First-principles data

harmonic transition-state theory on rev-vdW-DF2 gives splitting of Hf(NH<sub>2</sub>)Br* into HfBr* + NH<sub>2</sub>* on the mixed hafnium/nitrogen-terminated HfN(100) surface (remark: this method missed its lab check on barriers) a base-10 logarithm of the forward reaction rate constant in s⁻¹ at 200 °C of -3.8, a base-10 logarithm of the forward reaction rate constant in s⁻¹ at 300 °C of -0.9, a base-10 logarithm of the forward reaction rate constant in s⁻¹ at 400 °C of 1.1 and a log10 k<sub>b</sub> (s⁻¹ per site, unit coverages) at 300 °C of 12.0.
harmonic transition-state theory on rev-vdW-DF2 predicts that splitting of Al(C<sub>2</sub>H<sub>5</sub>)<sub>3</sub>F* into Al(C<sub>2</sub>H<sub>5</sub>)<sub>2</sub>F* + C<sub>2</sub>H<sub>5</sub>* on the mixed aluminum/ruthenium-terminated RuAl(110) surface (remark: this method missed its lab check on barriers; a bond is so stretched that an adsorbate may be little more than its pieces) has a base-10 logarithm of the forward reaction rate constant in s⁻¹ at 200 °C of 12.5, a base-10 logarithm of the forward reaction rate constant in s⁻¹ at 300 °C of 12.6 and a base-10 logarithm of the forward reaction rate constant in s⁻¹ at 400 °C of 12.6.
harmonic transition-state theory on r²SCAN+rVV10//rev-vdW-DF2 gives the reaction MoCp(CO)2(NO)* → MoCp(CO)2* + NO* on Mo(321) precovered with 10.8 H per nm² (surface cell area 1.67 nm²) (remark: the same calculation in rev-vdW-DF2 missed its lab check on clean surfaces' barriers; an adsorbed state may be short-lived; a lower path, on which other bonds change too, may exist; may be too fast, as any rise to the separated fragments isn't counted) a base-10 logarithm of the forward reaction rate constant in s⁻¹ at 200 °C of 3.8, a base-10 logarithm of the forward reaction rate constant in s⁻¹ at 300 °C of 5.4 and a base-10 logarithm of the forward reaction rate constant in s⁻¹ at 400 °C of 6.6.
harmonic transition-state theory on rev-vdW-DF2 gives the reaction CHCHCHC* → CHCHCC* + H* on Al/Cu-terminated η2-CuAl(001) (axes b < c < a) (remark: this method missed its lab check on barriers) a base-10 logarithm of the forward reaction rate constant in s⁻¹ at 200 °C of -3.8, a base-10 logarithm of the forward reaction rate constant in s⁻¹ at 300 °C of -0.9, a base-10 logarithm of the forward reaction rate constant in s⁻¹ at 400 °C of 1.1 and a log10 k<sub>b</sub> (s⁻¹ per site, unit coverages) at 300 °C of 3.4.
harmonic transition-state theory on r²SCAN+rVV10//rev-vdW-DF2 gives the reaction Ta((CH3)3CN)(N(CH3)2)2(NH2)* → Ta((CH3)3CN)(N(CH3)2)2(NH)* + H* on N-terminated ε-TaN(10-11) (remark: the same calculation in rev-vdW-DF2 missed its lab check on barriers) a base-10 logarithm of the forward reaction rate constant in s⁻¹ at 200 °C of 3.1, a base-10 logarithm of the forward reaction rate constant in s⁻¹ at 300 °C of 4.9, a base-10 logarithm of the forward reaction rate constant in s⁻¹ at 400 °C of 6.1 and a log10 k<sub>b</sub> (s⁻¹ per site, unit coverages) at 300 °C of -3.5.
harmonic transition-state theory on RPBE//rev-vdW-DF2 predicts that Ir(CH<sub>2</sub>CHCH<sub>2</sub>)<sub>3</sub>(a) → Ir(CH<sub>2</sub>CHCH<sub>2</sub>)<sub>2</sub>(CH<sub>2</sub>CHCH)(a) + H(a) on the Ir(111) facet (remark: the reactant is unbound in this method, so this means little) has a base-10 logarithm of the forward reaction rate constant in s⁻¹ at 200 °C of 5.0, a base-10 logarithm of the forward reaction rate constant in s⁻¹ at 300 °C of 6.3 and a base-10 logarithm of the forward reaction rate constant in s⁻¹ at 400 °C of 7.2.
harmonic transition-state theory on r²SCAN+rVV10//rev-vdW-DF2 predicts that the reaction Pt(CH3)3(Cp)* → Pt(cyclo[CCHCHCHCH])(CH3)3* + H* on Si-terminated PtSi(011) (axes b < a < c) precovered with 17.7 Pt per nm² (surface cell area 1.58 nm²) (remark: the same calculation in rev-vdW-DF2 missed its lab check on clean surfaces' barriers; an adsorbed state may be short-lived; the surface itself rearranges; may be too fast, as any rise to the separated fragments isn't counted) has a base-10 logarithm of the forward reaction rate constant in s⁻¹ at 200 °C of 4.2, a base-10 logarithm of the forward reaction rate constant in s⁻¹ at 300 °C of 5.9 and a base-10 logarithm of the forward reaction rate constant in s⁻¹ at 400 °C of 7.0.
harmonic transition-state theory on optB88-vdW//rev-vdW-DF2 gives the reaction Al(acac)(CH3)* → Al(acac)* + CH3* on Al-terminated NiAl(100) (acac: acetylacetonate) (remark: the same calculation in rev-vdW-DF2 missed its lab check on barriers) a base-10 logarithm of the forward reaction rate constant in s⁻¹ at 200 °C of -1.6, a base-10 logarithm of the forward reaction rate constant in s⁻¹ at 300 °C of 0.9, a base-10 logarithm of the forward reaction rate constant in s⁻¹ at 400 °C of 2.8 and a log10 k<sub>b</sub> (s⁻¹ per site, unit coverages) at 300 °C of 5.7.
harmonic transition-state theory on RPBE//rev-vdW-DF2 gives the reaction Al(C2H5)2(Cp)* → Al(C2H5)2* + (Cp)* on Al-terminated Ni2Al3(10-11) (remark: an adsorbate's ring lies on the surface, and has nearly left its metal; the barrier may be too low, as DFT didn't follow the whole path) a base-10 logarithm of the forward reaction rate constant in s⁻¹ at 200 °C of 7.3, a base-10 logarithm of the forward reaction rate constant in s⁻¹ at 300 °C of 8.0 and a base-10 logarithm of the forward reaction rate constant in s⁻¹ at 400 °C of 8.5.
harmonic transition-state theory on r²SCAN+rVV10//rev-vdW-DF2 predicts that the reaction BH2OC(CH3)(CHC(CH3)(O))* → BHOC(CH3)(CHC(CH3)(O))* + H* on Ru(10-11) (remark: the same calculation in rev-vdW-DF2 missed its lab check on barriers; a lower, chelated state may have been missed; further bonds break past the saddle) has a base-10 logarithm of the forward reaction rate constant in s⁻¹ at 200 °C of 13.0, a base-10 logarithm of the forward reaction rate constant in s⁻¹ at 300 °C of 13.1 and a base-10 logarithm of the forward reaction rate constant in s⁻¹ at 400 °C of 13.1.
harmonic transition-state theory on rev-vdW-DF2 gives CH<sub>4</sub>(a) → CH<sub>3</sub>(a) + H(a) on the Rh(100) facet (remark: this method missed its lab check on barriers) a base-10 logarithm of the forward reaction rate constant in s⁻¹ at 200 °C of 7.2, a base-10 logarithm of the forward reaction rate constant in s⁻¹ at 300 °C of 7.8, a base-10 logarithm of the forward reaction rate constant in s⁻¹ at 400 °C of 8.3, a log10 k<sub>b</sub> (s⁻¹ per site, unit coverages) at 300 °C of 8.3 and a log10 of the fraction of gas-phase collisions with the surface that lead to reaction at 300 °C of -3.3.
harmonic transition-state theory on RPBE//rev-vdW-DF2 gives the reaction Zr(CH3O)(MeCp)2(CH3)* → Zr(cyclo[C(CH2)CHCHCHCH])(CH3O)(MeCp)(CH3)* + H* on Si-terminated ZrSi2(021) (axes c < a < b) a base-10 logarithm of the forward reaction rate constant in s⁻¹ at 200 °C of -4.1, a base-10 logarithm of the forward reaction rate constant in s⁻¹ at 300 °C of -1.2, a base-10 logarithm of the forward reaction rate constant in s⁻¹ at 400 °C of 0.9, a log10 k<sub>b</sub> (s⁻¹ per site, unit coverages) at 300 °C of -3.8 and a log10 of the fraction of gas-phase collisions with the surface that lead to reaction at 300 °C of -21.8.
harmonic transition-state theory on optB88-vdW//rev-vdW-DF2 gives the reaction H2* + Br* → HBr* + H* on Si-terminated HfSi(210) (axes b < c < a) (remark: the same calculation in rev-vdW-DF2 missed its lab check on barriers; probably too high; no saddle, and the path may rise further) a 200 °C forward rate constant per site at unit coverages, log10(k/s⁻¹) of -7.4, a 300 °C forward rate constant per site at unit coverages, log10(k/s⁻¹) of -3.6, a 400 °C forward rate constant per site at unit coverages, log10(k/s⁻¹) of -1.0 and a log10 k<sub>b</sub> (s⁻¹ per site, unit coverages) at 300 °C of 9.0.
harmonic transition-state theory on optB88-vdW//rev-vdW-DF2 predicts that the reaction Al(acac)Cl2* → Al(acac)Cl* + Cl* on Al/Cu-terminated θ-CuAl2(101) (acac: acetylacetonate) (remark: the same calculation in rev-vdW-DF2 missed its lab check on barriers; no saddle, as the path falls straight to the products) has a base-10 logarithm of the forward reaction rate constant in s⁻¹ at 200 °C of 12.7, a base-10 logarithm of the forward reaction rate constant in s⁻¹ at 300 °C of 12.7, a base-10 logarithm of the forward reaction rate constant in s⁻¹ at 400 °C of 12.7, a log10 k<sub>b</sub> (s⁻¹ per site, unit coverages) at 300 °C of 8.5 and a log10 of the fraction of gas-phase collisions with the surface that lead to reaction at 300 °C of 0.0.
harmonic transition-state theory on r²SCAN+rVV10//rev-vdW-DF2 predicts that the elementary step RhCl₃* → Cl* + RhCl₂* on an Si-terminated MnP-type RhSi(011) slab (lattice setting b < a < c) carrying 12.6 preadsorbed Si per nm² (1.58 nm² surface supercell) (remark: the same calculation in rev-vdW-DF2 missed its lab check on clean surfaces' barriers; the surface itself rearranges; the layer rearranges into a higher form than its reference, and a lower one may exist; it may split as it lands; the search may have missed a lower arrangement of the layer; only an estimate, as no saddle converged; may be too fast, as any rise to the separated fragments isn't counted) has a base-10 logarithm of the forward reaction rate constant in s⁻¹ at 200 °C of 7.9, a base-10 logarithm of the forward reaction rate constant in s⁻¹ at 300 °C of 8.6 and a base-10 logarithm of the forward reaction rate constant in s⁻¹ at 400 °C of 9.2.
harmonic transition-state theory on r²SCAN+rVV10//rev-vdW-DF2 predicts that SiH<sub>2</sub>Cl<sub>2</sub>* → SiHCl<sub>2</sub>* + H* on CoSi(100) (Co/Si-terminated) with 1.3 nm⁻² of preadsorbed N,N'-diisopropylacetamidinate (1.56 nm² cell, iPr-amd: N,N'-diisopropylacetamidinate) (remark: the same calculation in rev-vdW-DF2 missed its lab check on clean surfaces' barriers; it may split as it lands; the slab's lower magnetic state isn't used) has a base-10 logarithm of the forward reaction rate constant in s⁻¹ at 200 °C of 10.7, a base-10 logarithm of the forward reaction rate constant in s⁻¹ at 300 °C of 11.2 and a base-10 logarithm of the forward reaction rate constant in s⁻¹ at 400 °C of 11.5.